Computed values

crystal; symmetry; case; theory; result; experiment
NbCoCu; Imma; -1.2% uniaxial strain along [001]; PET-OMat-S (machine-learned potential); "energy difference ΔE with respect to the unstrained lattice 0.978 meV per atom; σ (uniaxial, tension positive) -1.907 GPa"; -
ZrMg2GeO6; R3, rhombohedral; -; rigid-ion Morse (force field); B0 163 GPa; -
ordered Hf0.5Ti0.5Mo; P2/m, monoclinic; pressure: 3 GPa; DFT-PBEsol; average DOS within approximately ±0.2 eV of the Fermi level 1.076 states/eV per atom; -
SiO2; C2/c, monoclinic; -1.5% (001) biaxial strain; DFT-PBEsol; average electron effective mass 0.82 m_0; SiO2 (amorphous): electron mass = 0.5 m_e (film, tunnelling effective mass, thermally grown thin oxide, Fowler-Nordheim tunnelling)